Computed values

Al4CuNi2 (space group No. 139) was studied in DFT (r2SCAN) (remark: doubtful), where its polycrystalline P-wave velocity equals 6.455 km s⁻¹, its S-wave velocity of the polycrystalline material equals 3.632 km s⁻¹ and its elastic-constant Debye temperature TD equals 507.5 K.

Within hybrid DFT (HSE06), Cs2GeCl2At2 (space group No. 139) is found to have an electron band mass of 0.31 m_0.

Within DD-RSH-CAM, rhombohedral NbKO3 ((11-20) plane strained biaxially by -4.5%) is found to have a theoretical minimum direct band gap of 5.623 eV.

AgRbCsAs (space group No. 11) was studied in DFT (PBEsol), where its average volume per atom equals 33.6 Å³/atom.